Crystal & Space group & Case & Theory & Density of states within about 0.4 eV of the Fermi energy [states/eV per atom] \\
\hline
LaNiGe3 & I4mm, No. 107 & - & optB86b-vdW & 0.286 \\
W3Mo3Pt2 & P4mm & Pd substituting for Pt (next to 4 Mo and 8 W), 1 in 8 & r²SCAN+SOC & 0.767 \\